1. Na$_{4}$LiCe$_{3}$S$_{8}$ (#166): DFT-r2SCAN lithium electric field gradient (V$_{zz}$) 0.02 ×10²¹ V/m²
2. Rh4SiSb3 (Pm): DFT-r2SCAN silicon electric field gradient (V$_{zz}$) 4.61 ×10²¹ V/m², EFG asymmetry (Si) 0.48
3. K$_{4}$Hf$_{5}$O$_{12}$ (#164): DFT-r2SCAN hole effective mass m$_{h}$* in the (001) plane 1.5 m₀
4. Cs$_{2}$Se (#43): r2SCAN+rVV10 ⟨V$_{Bader}$⟩(Cs) 40.7 Å3, ⟨V$_{Bader}$⟩(Se) 53.5 Å3
5. AuAs$_{2}$ (#58): DFT-r2SCAN arsenic electric field gradient (V$_{zz}$) 2.49 ×10²¹ V/m², EFG asymmetry (As) 0.98, abs(C$_{Q}$) for As 18.7 MHz, highest nuclear quadrupole resonance frequency of arsenic 10.8 MHz
6. SrAg2CuF6 (P21/c): r2SCAN shifted to the HSE06 gap refractive index at 589 nm in a direction 59° from the a axis 1.58, refractive index at 589 nm for light polarized along b 1.61, principal refractive index at 589 nm (axis inclined 29° to c) 1.61
7. YScZnGa (F-43m): DFT-r2SCAN bare plasma frequency ω$_{pl}$ 3.51 eV, RMS Fermi velocity 3.81 ×10⁵ m/s, resistivity–mean free path product (ρλ) 16.6 ×10⁻¹⁶ Ω m²
8. Fe$_{2}$Pd$_{8}$Au (#12): DFT-r2SCAN magnetization 0.65 T, spin polarization of the density of states at the Fermi level -64 %
9. AgAlP$_{2}$Se$_{6}$ (#5): GW (G₀W₀@r2SCAN) computed band gap 2.18 eV; vs experimental value: AgAlP2Se6 (monoclinic): band gap = 2.42 eV
10. KBaVO$_{4}$ (#62): DFT-r2SCAN ΔE(VB1–VB2) 0.00 eV
11. Ba$_{2}$Ca$_{3}$Al$_{5}$Sn (#187): DFT-r2SCAN (remark: metallic, and in good metals electrons carry most of the heat) B/G ratio 1.49, longitudinal sound velocity 4.62 km s⁻¹, transverse sound velocity 2.75 km s⁻¹, mean sound velocity v$_{m}$ 3.04 km s⁻¹, Debye temperature θ$_{D}$ 298 K, amorphous limit of the lattice thermal conductivity 0.61 W m-1 K-1
12. V$_{4}$Mo$_{2}$Cr$_{3}$ (#164): DFT-r2SCAN total magnetic moment per atom 0.05 Bohr magnetons per atom
13. Eu$_{3}$MgTa$_{2}$O$_{9}$ (#164): DFT-HSE06 computed band gap 2.01 eV
14. Ni3Pt4Ga2 (C2/m): DFT-r2SCAN d ln μ/d ln V of the magnetic moment μ 3.48, bulk modulus B 213 GPa
15. Na$_{3}$PdRh$_{3}$O$_{8}$ (#166): DFT-r2SCAN electron effective mass in the ab plane 1.5 m₀, effective mass of electrons along the crystallographic c axis 1.9 m₀
16. TiTa(PO$_{4}$)$_{3}$ (#161): DFT-r2SCAN formation energy relative to the convex hull 0.0 meV/atom, cohesion energy 6.10 eV/atom, ρ 3.61 g/cm3, E$_{form}$ (SOC) -2.755 eV/atom